| crystal | system | theory | Bader charge of the In atom [e] | total Bader charge of the ligands [e] | outward displacement of the In atom [Å] | length of the In atom's shortest bond to the surface [Å] | number of the In atom's remaining bonds to the surface |
|---|---|---|---|---|---|---|---|
| InF₃(01-12) surface | top In atom (originally bonded to 6 F) carrying 3 OH (the surface has 3 F fewer), in-plane supercell area: 1.17 nm2 | r2SCAN+rVV10 | 2.12 | -1.85 | -0.04 | 2.12 | 3 |